Computed values

compound, symmetry, system, functional, remark, result
Al(CH3)F on Pt(111), -, -, rev-vdW-DF2, "a bond is so stretched that an adsorbate may be little more than its pieces; some starts fell apart, so it may be short-lived", "d_min(Al–Pt), adsorbate Al to surface Pt 2.39 Å; d_min(C–Pt), adsorbate C to surface Pt 2.11 Å; C-H bond length of the adsorbed species 1.10 Å; Al-F bond length of the adsorbed species 1.65 Å"
subsurface P_i beneath Si/Ti-terminated Ti5Si3(0001), -, "P areal density 2.1 nm⁻², energetically preferred site in the top 2.15 Å of the solid", rev-vdW-DF2, -, "ν_min(P) (lowest of 3 modes, fixed host) 356 cm^-1; ν_mid(P) (middle of 3 modes, fixed host) 395 cm^-1; frequency ν of the stiffest of the three localized P modes with the host held fixed 396 cm^-1"
AlN, -, "gold-on-aluminum substitution, total magnetic moment 3 μB for q = +1 and 2 μB for q = 0", DFT-HSE06, -, ΔQ in the one-dimensional configuration coordinate diagram (+1/0) 2.09 amu^½ Å; largest shift in atomic position between the relaxed +1 and 0 charge states 0.13 Å
structurally distorted (100)-oriented cubic TaN with a bare surface, -, "C atom (bonded to 3 C) of intact adsorbed Pt(MeCp)Me3, surface coverage 0.65 nm⁻²", PBEsol ΔSCF on r2SCAN+rVV10 geometries, "not checked against measurements; the thin slab distorts; the surface is metastable, as it has a lower form; partly dissociated, with a bond stretched by over 18%; the slab is probably too thin, so it may be 0.4 eV off", "core-level C 1s binding-energy shift (relative to C bonded to 3 C and Pt in gaseous Pt(MeCp)Me3, after adding the adsorbate-free surface's work function) -2.56 eV"
Si2Cl6* scission to SiCl2SiCl3* + Cl* on Si-terminated CoSi2 (111) precovered by 8.1 Cl nm⁻², -, surface cell area 1.12 nm², harmonic transition-state theory on RPBE//rev-vdW-DF2, "the surface itself rearranges; the saddle has no imaginary mode on a rigid slab; the layer rearranges into a higher form than its reference, and a lower one may exist; the saddle is mainly another motion than the bond's breaking; may be too fast, as any rise to the separated fragments isn't counted; the reactant is unbound in this method, so this means little", log10 of the rate constant of the forward reaction in s⁻¹ at 200 °C -46.6; log10 of the rate constant of the forward reaction in s⁻¹ at 300 °C -36.5; log10 of the rate constant of the forward reaction in s⁻¹ at 400 °C -29.3
F-decorated V_O near the interface of SiO2 on Si0.75Ge0.25(001) strained to match Si, -, "in the amorphous SiO2, 0.4 Å away from interface 1", DFT-HSE06, one site in one model; its depth differs with its charge, "total spin moment in charge state 0 1 Bohr magnetons; F–Si bond length, the shortest bond of the F atom, in charge state 0 1.578 Å; q_IAO(F), charge state 0 -0.54 e; maximum Hirshfeld spin moment on a single atom (Si), charge state 0 0.54 Bohr magnetons"
P21/c monoclinic phase of Hf0.5Zr0.5O2 with La dopants on 3.12% of cation sites and P co-dopants on 3.12%, -, "unstressed, disorder represented by a single Hf15Zr15LaPO64 quasirandom cell", DFT-PBEsol, not checked against measurements, mean optical dielectric constant 5.05
initially clean anatase TiO2(001) after adsorption of 1.6 HF/nm², -, 1.28 nm² surface cell, r2SCAN+rVV10, "a rebuilt layer, which a real surface needn't reach; the starting surface has a lower form", "q_Ti from Bader analysis before modification, averaged over surface Ti that will bond to 1 added F 2.29 e; average Bader charge on surface Ti atoms with 1 added F, after surface modification 2.34 e; mean Ti–O back-bond length before modification, for back bonds that stay intact, surface Ti bonded to 1 of the added F 1.884 Å; mean bond distance from surface Ti carrying 1 added F to its back-bonded O neighbours, intact bonds, after modification 1.910 Å"
β-Si3N4, "P6_3/m, No. 176", "complex formed by a germanium-on-silicon substitution and a carbon-on-nitrogen substitution, most stable geometry for each charge state", DFT-HSE06, the supercell may bias an open shell's anisotropy; not checked against measurements, "slope of the defect formation energy versus biaxial strain in the (001) plane (tensile positive) for charge state 0 -269 meV/%; strain derivative of the defect formation energy for uniaxial stress along [100] (tensile strain positive), charge state 0, minimum over defect orientations -84 meV/%; dE_f/dε for uniaxial stress ∥ [100] (ε > 0 in tension, q = 0, max. over orientations) -68 meV/%"
gas-phase ligand exchange Rh(EtCp)(CO)2 + AlCl3 → RhCl(CO)2 + Al(EtCp)Cl2, -, -, PBE0-D3(BJ)//ωB97X-D3(BJ), not checked against measurements, enthalpy of the singlet transition state for step 1 of 2 relative to the separated reactants at 298 K 9.3 kJ/mol
Hf adatom on Rh(100), -, -, RPBE, the same calculation in r2SCAN+rVV10 missed its lab check on metal adatoms, "E_ads (vs. isolated atom, negative = bound) -7.425 eV"
otherwise clean InN(10-10) surface, -, "reaction Al(CH3)2* + H* → AlCH3* + CH4(g) (elimination from an adsorbed fragment; the group's CH3 leaves with the other site's H) at two bonded surface atoms (In-H and N-Al(CH3)2), 1.61 nm² surface cell", HSE06-D3(BJ)//r2SCAN+rVV10, not checked against measurements; the initial surface has a lower form; the surface rearranged as it relaxed, E_rxn to fully separated products 0.28 eV
amorphous InGaZnO_x (In/Ga/Zn molar ratio 1/4/1), -, "H atom (neighbours Ga at 1.57 Å (which has 3 O), Ga at 1.81 Å (4 O); nearest O at 2.25 and 2.31 Å) at interstitial H (charge -1; as H on metal; nearest metals Ga at 1.6 Å, Ga at 1.8 Å, Zn at 2.8 Å, Ga at 3.1 Å and In at 3.2 Å)", DFT-r2SCAN, "such values missed their lab check, which had only other elements; a learned potential made the glass; usually not the lowest form at this charge", C_Q(²H) 0.088 MHz; asymmetry parameter η of the electric field gradient tensor 0.23
"InP(100)-(2×2), ending in P dimers with one H each", -, "recoil ejection of H from the surface, kick along the outward normal to the H atom, which has 1 H-P bond to the surface and is outermost, 1.39 nm² cell at 0 K", r2SCAN molecular dynamics, "not checked against measurements; from the kinematics of one elastic head-on hit from behind, so not a sputtering threshold", minimum He projectile energy E_min for the threshold recoil 5.35 eV; minimum Ne projectile energy E_min for the threshold recoil 19.0 eV; minimum Ar projectile energy E_min for the threshold recoil 35.8 eV; minimum Kr projectile energy E_min for the threshold recoil 73.2 eV; minimum Xe projectile energy E_min for the threshold recoil 114 eV; electron beam energy at the knock-on threshold 1.58 keV
aqueous cleavage of the Si-P bond of SiH2(OH)-PH2 (a cluster model of phosphorus-doped silicon) by water (helped by NH3), -, "microsolvated by 3 extra waters, 1 mol/L etchant, associative route", ωB97M-V/SMD//B3LYP-D4, this method missed its lab check, "electronic energy of the reactant complex relative to the isolated reactants -41.6 kJ/mol; E_elec rel. to isolated reactants (TS1, Si-O formation/H transfer) -4.9 kJ/mol; electronic energy of INT1 (adduct) relative to the isolated reactants -28.7 kJ/mol; electronic energy ΔE of the second TS (rupture of the Si–P bond) measured from the separated reactants -20.5 kJ/mol; E_el(INT2, bond cleaved, new group on the center) − E_el(separated reactants) -46.3 kJ/mol; third-step (H transfer) transition-state electronic energy relative to the reactants at infinite separation -28.0 kJ/mol"
tetragonal rutile SnO2, -, "copper-on-tin substitution, total magnetic moment 3 μB for q = 0 and 2 μB for q = -1", DD-r2SCAN, the spin is unsure, ΔQ in the one-dimensional configuration coordinate diagram (0/-1) 2.80 amu^½ Å; largest shift in atomic position between the relaxed 0 and -1 charge states 0.15 Å
gaseous Si(NH2)(OMe), -, name: amido(methoxo)silicon, G0W0@ωB97X-D3(BJ)//ωB97X-D3(BJ), -, "binding energy of occupied level 1 counted down from the HOMO, degenerate levels counted once 9.0 eV; binding energy of occupied level 2 counted down from the HOMO, degenerate levels counted once 10.3 eV; binding energy of occupied level 3 counted down from the HOMO, degenerate levels counted once 11.7 eV; binding energy of occupied level 4 counted down from the HOMO, degenerate levels counted once 12.2 eV; binding energy of occupied level 5 counted down from the HOMO, degenerate levels counted once 14.7 eV; binding energy of occupied level 6 counted down from the HOMO, degenerate levels counted once 15.8 eV"
Pca2_1 ZrO2 (100) slab in vacuum (6 cation layers), -, "polar axis c, 1×2 cell, bare, doped with 1 Ta for Zr and 1 N for O per 51 Å² cell, dopants in the middle layers", LDA on r2SCAN+rVV10 geometries, not checked against measurements; the doped film is only metastable, "E_sol (monoclinic TaON consumed, monoclinic ZrO2 released) 0.682 eV per Ta; absolute difference in vacuum-level step between the doped and undoped films 0.03 eV"
"an As dangling bond (backed by one As, one Ga and one In) near the interface of Al2O3 on As-terminated In0.5Ga0.5As(001)", -, "1.4 Å into the In0.5Ga0.5As from interface 2, the lower As-terminated (001) face of In0.5Ga0.5As against Al2O3, total charge 0, reaction: As-H + H2O → As-OH + H2", DFT-HSE06, "one path at one site in one model; an end point may not be fully relaxed; may include a change elsewhere in the stack; the climb out of an intermediate well exceeds this barrier; more than one step, with one saddle converged; not checked against measurements", "E_a,rev 0.56 eV"
HfSiO4, "I4_1/amd, No. 141", "complex formed by the hafnium vacancy and a phosphorus-on-silicon substitution, charge -3, atom: O with 1 Si at 1.58 Å and 1 Hf at 2.05 Å, 2.2 Å from the defect", DFT-r2SCAN, -, ground-state q_Bader(O) -1.44 e; change in O Bader charge relative to the perfect crystal 0.04 e
"regular Hf–O bond, near-interface, HfO2 on GaAs(110)", -, "1.8 Å into the amorphous HfO2 from interface 1, the upper (110) face of GaAs against HfO2, total charge 0, reaction: Hf-O + H2 → Hf-H + H-O", DFT-HSE06, one path at one site in one model; the reactants have a lower arrangement; the products have a lower arrangement; not checked against measurements, reaction energy ΔE_r (E_FS − E_IS) 0.69 eV
ordered PbZr0.5Ti0.5O3, "R3m, No. 160", "iron-on-lead substitution, Wyckoff 3a site, 9-fold coordinated by O, mean neighbour distance 2.77 Å", r2SCAN with HSE06 band edges, a lower state may be missing; this method missed its lab check, most positive stable charge state 3 e
LuCu2, Imma, -, DFT-HSE06, not checked against measurements, "ρ₀λ product along a (constant mean free path approximation) 8.02 ×10⁻¹⁶ Ω m²; resistivity–mean free path product for transport along b, constant-λ approximation 14.2 ×10⁻¹⁶ Ω m²; resistivity–mean free path product for transport along c, constant-λ approximation 14.8 ×10⁻¹⁶ Ω m²; directionally averaged resistivity–mean free path product, constant-λ approximation 11.4 ×10⁻¹⁶ Ω m²"
near-interfacial V_Si center in an Al2O3-on-Si(001) stack, -, "Al2O3/Si(001) interface 1 at the upper face of the Si, 8.6 Å deep in Si, site with Si coordination number 4", DFT-HSE06, one site in one model; a nearby site is lower; a lower state of another sort isn't counted; this method missed its lab check, energy of the +1/0 charge transition level above the valence-band maximum of silicon 0.19 eV; depth of the (+1/0) transition level below the Si conduction band edge 0.94 eV; (+1/0) charge transition level above the a-Al2O3 VBM 2.40 eV; CTL (+1/0) depth below the a-Al2O3 CBM 3.04 eV
the reaction Mo(NH3)Br* → MoBr* + NH3* on Mo/N-terminated β-Mo2N(001), -, -, optB88-vdW//rev-vdW-DF2, the same calculation in rev-vdW-DF2 missed its lab check, energy barrier for the surface reaction from the adsorbed initial state 0.57 eV
gas-phase dissociative ionization e⁻ + SiF(NMe2)2 → Si(NMe2)2⁺ + F + 2 e⁻, -, -, CCSD(T)//ωB97X-D3(BJ), not checked against measurements, thermochemical threshold E_th(0 K) 12.17 eV
Si, -, "complex formed by interstitial lithium and a substitutional gold impurity, total magnetic moment 2 μB for q = 0 and 1 μB for q = -1", HISS, "the spin is unsure; the carrier changes its orbital on the way; from an extrapolated curve; such barriers missed their lab check, and real ones can be far lower", "electron capture barrier E_b (classical, CCD, initial charge state q = 0) 0.30 eV; classical hole trapping barrier from configuration-coordinate potential energy curves, defect charge -1 before capture 1.30 eV"
6-atom rhenium cluster on the (100) surface of copper, -, "lowest-energy geometry found, no chemical reaction with the support", RPBE, the same calculation in r2SCAN+rVV10 missed its lab check, E_b/n relative to isolated adatoms (positive = attractive) 2.36 eV; detachment energy of one atom to an isolated adatom 2.48 eV; formation energy per atom relative to the bulk metal 2.00 eV; binding energy per atom relative to free atoms (positive = bound) 5.05 eV; fragmentation energy into adsorbed clusters of 4 and 2 atoms 2.36 eV; fragmentation energy into adsorbed clusters of 3 and 3 atoms 4.42 eV
"initially bare tetragonal SrTiO3(001), SrO-ended, after adsorbing 9.9 HBr per nm²", -, 1.21 nm² cell, r2SCAN+rVV10, "a lower structure may exist; a rebuilt layer, which a real surface needn't reach", "change in vacuum level on surface modification, aligned to the potential in the slab interior 4.48 eV"
bare Co(0001) slab, -, "Cl atom (bonded to Ta, and to Co of the surface; one of 2 alike) of intact adsorbed TaCl5, surface coverage 1.19 nm⁻²", RPBE ΔSCF on r2SCAN+rVV10 geometries, not checked against measurements, "ΔE_B(Cl 2p3/2) + Φ(adsorbate-free surface), relative to the average over 5 Cl bonded to Ta in gaseous TaCl5 -2.26 eV"
bare (110)-oriented RuAl surface, -, "ordered monolayer of the sulfonic acid C12H26O3S (R-SO3H → RSO3* + ½ H2, R = dodecyl), grafting density 3.19 molecules/nm², 2 per simulation cell", optB88-vdW on rev-vdW-DF2 geometries, not checked against measurements; r2SCAN+rVV10's magnetism here may be an artefact, "per-molecule reaction energy ΔE_r (from the uncoated surface and gaseous reactant, ΔE_r < 0 favorable) -3.01 eV"
Mo(acetylacetonato)3 on (110)-oriented Mo with predeposited Si at an areal density of 11.4 atoms/nm², -, "1.75 nm² cell, acac: acetylacetonate", optB88-vdW//rev-vdW-DF2, the same calculation in rev-vdW-DF2 missed its lab check on clean surfaces; it binds differently on the clean surface, change in adsorption energy relative to the clean surface (positive = weaker binding) 4.72 eV